Calculated properties

| Crystal | Symmetry | System | Functional | Remark | Result |
|---|---|---|---|---|---|
| SrGaP | P3m1 | - | DFT-HSE06 | - | calculated lowest direct bandgap 0.821 eV |
| ilmenite-type ZnTiO$_3$ | - | +0.75% uniaxial strain along [0001] | DFT-r2SCAN | - | total energy per atom referenced to zero strain 0.395 meV atom⁻¹; uniaxial stress (tension positive) 1.649 GPa |
| NaPbTlBr$_6$ | P312 | - | DFT-PBEsol | - | hole effective mass (harmonic mean over directions) 1.661 m0; VRH shear modulus G 4.70 GPa; Young's modulus (Voigt–Reuss–Hill average) 12.77 GPa; elastic modulus C$_{11}$ 24.94 GPa; elastic modulus C$_{12}$ 15.74 GPa |
| LiNi$_2$Au$_9$ | P$\bar{3}$m1 | - | DFT-PBEsol | without LO-TO splitting | highest Γ-point phonon frequency 316 cm-1 |
| TlGa$_3$Al$_2$As$_6$ | P3m1 | on the lattice of TlGa3Al2P6 | DFT-r2SCAN | - | avg. NN distance r$_{NN}$ 2.386 Å; mean distance d$_{avg}$ of the 4 nearest atoms from the As site 2.408 Å |
| MgGa2SnN4 | I-42m | - | GW (G0W0 from r2SCAN) | - | calculated lowest direct bandgap 2.506 eV |
| Rh2In3 | P-3m1 | at 4 GPa | HSE03 | - | average DOS within approximately ±0.2 eV of the Fermi level 0.531 states/eV per atom |
| ordered Mg$_{0.75}$Zn$_{0.25}$O | Pm$\bar{3}$m | - | DFT-r2SCAN | - | unit cell dimension a 4.218 Å; volumetric mass density 4.475 g/cm3; avg. NN distance r$_{NN}$ 2.109 Å; shortest Zn–X distance (X in the first shell) 2.109 Å; maximum first-shell bond length around zinc 2.109 Å |
| Zr$_3$Te | P4/mmm | - | DFT-PBEsol | without LO-TO splitting | highest Γ-point phonon frequency 212 cm-1 |
| Ag$_2$Cu$_5$Al | I4/mmm | - | DFT-PBEsol | without LO-TO splitting | highest Γ-point phonon frequency 292 cm-1 |
| 2H-NbS$_2$ | P6$_3$/mmc | +6.75% shear strain between [1-100] and [0001] | GFN1-xTB (tight binding) | - | lowest zone-center optical phonon frequency (negative if imaginary) 34.60 cm-1 |
| SrAu$_2$GeSn | Imm2 | - | DFT-HSE06 | - | lowest zone-center optical phonon frequency (negative if imaginary) 39.45 cm-1 |